Calculated properties

We ran DFT (PBEsol) on AlVW in P3m1 and found that its resistivity times mean free path, ρλ (mean over directions) is 17.10 10⁻¹⁶ Ω m², its resistivity times mean free path, ρλ (in the basal plane) is 14.99 10⁻¹⁶ Ω m², its resistivity times mean free path, ρλ (along c) is 23.81 10⁻¹⁶ Ω m², its Poisson's ratio (Hill average) is 0.310, its longitudinal speed of sound in a polycrystal is 5.715 km/s and its transverse speed of sound in a polycrystal is 3.001 km/s.
When TaPdCu in P-6m2 is calculated with DFT (PBEsol), the resistivity times mean free path, ρλ (mean over directions) is 7.882 10⁻¹⁶ Ω m², the resistivity times mean free path, ρλ (in the basal plane) is 9.311 10⁻¹⁶ Ω m², the resistivity times mean free path, ρλ (along c) is 6.030 10⁻¹⁶ Ω m², the Poisson's ratio (Hill average) is 0.346, the longitudinal speed of sound in a polycrystal is 4.820 km/s and the transverse speed of sound in a polycrystal is 2.339 km/s.
We ran DFT (PBEsol) on AuSiP2 in P-4m2 and found that its resistivity times mean free path, ρλ (mean over directions) is 20.42 10⁻¹⁶ Ω m², its resistivity times mean free path, ρλ (in the basal plane) is 17.45 10⁻¹⁶ Ω m², its resistivity times mean free path, ρλ (along c) is 30.93 10⁻¹⁶ Ω m², its Poisson's ratio (Hill average) is 0.345, its longitudinal speed of sound in a polycrystal is 4.934 km/s and its transverse speed of sound in a polycrystal is 2.402 km/s.
We ran DFT (PBEsol) on RuCoGa2 in P4/mmm and found that its resistivity times mean free path, ρλ (mean over directions) is 10.90 10⁻¹⁶ Ω m², its resistivity times mean free path, ρλ (in the basal plane) is 10.96 10⁻¹⁶ Ω m², its resistivity times mean free path, ρλ (along c) is 10.79 10⁻¹⁶ Ω m², its Poisson's ratio (Hill average) is 0.288, its longitudinal speed of sound in a polycrystal is 5.978 km/s and its transverse speed of sound in a polycrystal is 3.263 km/s.
We ran DFT (PBEsol) on PdNiCuIn in I-4m2 and found that its resistivity times mean free path, ρλ (mean over directions) is 10.41 10⁻¹⁶ Ω m², its resistivity times mean free path, ρλ (in the basal plane) is 13.89 10⁻¹⁶ Ω m², its resistivity times mean free path, ρλ (along c) is 6.939 10⁻¹⁶ Ω m², its Poisson's ratio (Hill average) is 0.355, its longitudinal speed of sound in a polycrystal is 4.774 km/s and its transverse speed of sound in a polycrystal is 2.263 km/s.
We ran DFT (r2SCAN) on ZrNi2 in Fd-3m (remark: doubtful: two programs disagree under PBEsol) and found that its resistivity times mean free path, ρλ (mean over directions) is 10.41 10⁻¹⁶ Ω m².
We ran DFT (PBEsol) on RuRh2Pt in I4/mmm and found that its resistivity times mean free path, ρλ (mean over directions) is 4.668 10⁻¹⁶ Ω m², its resistivity times mean free path, ρλ (in the basal plane) is 4.169 10⁻¹⁶ Ω m², its resistivity times mean free path, ρλ (along c) is 6.137 10⁻¹⁶ Ω m², its Poisson's ratio (Hill average) is 0.254, its longitudinal speed of sound in a polycrystal is 6.046 km/s and its transverse speed of sound in a polycrystal is 3.474 km/s.
When CaPtAu2 in P4/mmm is calculated with optPBE-vdW, the resistivity times mean free path, ρλ (mean over directions) is 20.86 10⁻¹⁶ Ω m², the resistivity times mean free path, ρλ (in the basal plane) is 18.66 10⁻¹⁶ Ω m², the resistivity times mean free path, ρλ (along c) is 27.28 10⁻¹⁶ Ω m², the Poisson's ratio (Hill average) is 0.360, the longitudinal speed of sound in a polycrystal is 3.241 km/s and the transverse speed of sound in a polycrystal is 1.515 km/s.
When HfTiMoCu in P4mm is calculated with DFT (PBEsol), the resistivity times mean free path, ρλ (mean over directions) is 9.175 10⁻¹⁶ Ω m², the resistivity times mean free path, ρλ (in the basal plane) is 8.489 10⁻¹⁶ Ω m², the resistivity times mean free path, ρλ (along c) is 10.94 10⁻¹⁶ Ω m², the Poisson's ratio (Hill average) is 0.343, the longitudinal speed of sound in a polycrystal is 4.713 km/s and the transverse speed of sound in a polycrystal is 2.302 km/s.
We ran DFT (PBEsol) on Nb2AlMo in P4/mmm and found that its resistivity times mean free path, ρλ (mean over directions) is 10.82 10⁻¹⁶ Ω m², its resistivity times mean free path, ρλ (in the basal plane) is 9.684 10⁻¹⁶ Ω m², its resistivity times mean free path, ρλ (along c) is 14.14 10⁻¹⁶ Ω m², its Poisson's ratio (Hill average) is 0.334, its longitudinal speed of sound in a polycrystal is 5.934 km/s and its transverse speed of sound in a polycrystal is 2.963 km/s.
When La3C in R-3m is calculated with DFT (PBEsol), the resistivity times mean free path, ρλ (mean over directions) is 13.59 10⁻¹⁶ Ω m², the resistivity times mean free path, ρλ (in the basal plane) is 13.14 10⁻¹⁶ Ω m², the resistivity times mean free path, ρλ (along c) is 14.57 10⁻¹⁶ Ω m², the Poisson's ratio (Hill average) is 0.317, the longitudinal speed of sound in a polycrystal is 2.627 km/s and the transverse speed of sound in a polycrystal is 1.361 km/s.
We ran DFT (PBEsol) on WMoGa in I4mm and found that its resistivity times mean free path, ρλ (mean over directions) is 9.429 10⁻¹⁶ Ω m², its resistivity times mean free path, ρλ (in the basal plane) is 10.61 10⁻¹⁶ Ω m², its resistivity times mean free path, ρλ (along c) is 7.715 10⁻¹⁶ Ω m², its Poisson's ratio (Hill average) is 0.311, its longitudinal speed of sound in a polycrystal is 5.291 km/s and its transverse speed of sound in a polycrystal is 2.768 km/s.
When ScCu2Ga in P4/mmm is calculated with DFT (PBEsol), the resistivity times mean free path, ρλ (mean over directions) is 12.35 10⁻¹⁶ Ω m², the resistivity times mean free path, ρλ (in the basal plane) is 12.01 10⁻¹⁶ Ω m², the resistivity times mean free path, ρλ (along c) is 13.07 10⁻¹⁶ Ω m², the Poisson's ratio (Hill average) is 0.390, the longitudinal speed of sound in a polycrystal is 4.527 km/s and the transverse speed of sound in a polycrystal is 1.920 km/s.
We ran DFT (PBEsol) on MgScCu in Cmcm and found that its resistivity times mean free path, ρλ (mean over directions) is 11.14 10⁻¹⁶ Ω m², its resistivity times mean free path, ρλ (in the basal plane) is 13.14 10⁻¹⁶ Ω m², its resistivity times mean free path, ρλ (along c) is 8.549 10⁻¹⁶ Ω m², its Poisson's ratio (Hill average) is 0.339, its longitudinal speed of sound in a polycrystal is 5.141 km/s and its transverse speed of sound in a polycrystal is 2.537 km/s.
We ran DFT (PBEsol) on MoCuNi2 in I-4m2 and found that its resistivity times mean free path, ρλ (mean over directions) is 10.05 10⁻¹⁶ Ω m², its resistivity times mean free path, ρλ (in the basal plane) is 7.697 10⁻¹⁶ Ω m², its resistivity times mean free path, ρλ (along c) is 25.78 10⁻¹⁶ Ω m², its Poisson's ratio (Hill average) is 0.373, its longitudinal speed of sound in a polycrystal is 5.776 km/s and its transverse speed of sound in a polycrystal is 2.602 km/s.
When ScPtCd in I4mm is calculated with DFT (PBEsol), the resistivity times mean free path, ρλ (mean over directions) is 19.56 10⁻¹⁶ Ω m², the resistivity times mean free path, ρλ (in the basal plane) is 15.52 10⁻¹⁶ Ω m², the resistivity times mean free path, ρλ (along c) is 40.85 10⁻¹⁶ Ω m² and the Poisson's ratio (Hill average) is 0.326.